r2SCAN+rVV10 predicts that a 6-atom Ti cluster on Pt(111) (remark: this method missed its lab check; reactions weren't searched for, so a lower one may exist) has a ΔE (surface-bond-breaking vs lowest-energy intact configuration) of -7.15 eV.
r2SCAN+rVV10 on r2SCAN geometries predicts that one impact of a neutral 25 eV Ar atom on (101) surface of α-cristobalite (SiO2) with 4.9 Cl nm⁻² (incident along the normal, aimed at a point 0.1 Å from the highest Si atom, on a line that passes 0.79 Å from Cl 1.9 Å above the top and 0.10 Å from Si at the top, slab at 0 K, at the moment of the greatest force on the projectile) (remark: not checked against measurements; one trajectory, not a mean) has a potential energy U, with U = 0 for the slab at rest and the projectile infinitely far away of 10.61 eV.
GGA-PBEsol predicts that the band of the rock of NH2 bonded to Si (3 modes per cell) at the reacting site before the step N-H* + Si(nPr)Cl3 → N-Si(nPr)Cl2* + HCl on (0001) face of beta-Si3N4 carrying 6.0 NH2 sites and 6.0 NH sites per nm² (1.5 nm² cell) (remark: not checked against measurements) has an integrated IR absorption intensity per cell, polarised along the surface normal of 1.9 km/mol.
ωB97M-V//ωB97X-D3(BJ) gives the VCl3···SiCl4 product complex formed by gas-phase abstraction from VCl4 by SiCl3 (triplet) (remark: not checked against measurements) a H − H(separated reactants) at 298 K of -253.4 kJ/mol.